Simulation summary

formula  symmetry  case  functional  volume [Å³/atom]
monoclinic Y2Cl3  C2/m  (001) in-plane biaxial strain of +1.2%  PBE  27.6
orthorhombic ordered In0.75Al0.25Sb0.5P0.5  Amm2  -  PET-OMat-S+D3(BJ) (machine-learned potential)  28.5
trigonal W3Co2Ni  P-3m1  -  LDA  12.7
orthorhombic MnCoPdNi  Pmm2  (010) in-plane biaxial strain of -1%  PBE  12.7